Crystal; Space group; System; Theory; Remark; Result
Ga4Al2N3AsP2; R3; +0.8% biaxial strain in the (0001) plane; DFT-r2SCAN; -; "density of electronic states g(E) within roughly 0.4 eV on either side of the Fermi level 0.066 states/eV per atom; strain energy Es 1.471 meV/atom; average in-plane stress (tensile positive) 1.913 GPa"
tetragonal Ti₂RuNi₂Si₅; I4mm; ordering with I4mm symmetry, 69% of pairs unlike; v2-sregTM; -; density of electronic states g(E) within roughly 0.4 eV on either side of the Fermi level 0.477 states/eV per atom
trigonal TaW₃S₅Te₃; P3m1; -; HSE06+D3(BJ); -; density of electronic states g(E) within roughly 0.4 eV on either side of the Fermi level 0.168 states/eV per atom
orthorhombic PdCN₂; Cmcm; at the lattice parameters of NiCN₂; DFT-PBEsol; doubtful: a missing or small moment may come from starting with too little spin, or none; density of electronic states g(E) within roughly 0.4 eV on either side of the Fermi level 0.270 states/eV per atom